crystal, symmetry, case, method, remark, result
MnAl (manganese aluminum), No. 74, ISPIN = 1, hybrid DFT (HSE06), doubtful: it includes the strain energy of another functional's geometry, energy referenced to the solution from a ferromagnetic initial guess 1297 meV per Mn atom
Mg2GaBiO6, No. 146, -, PBEsol+D3(BJ), -, calculated direct band gap 1.212 eV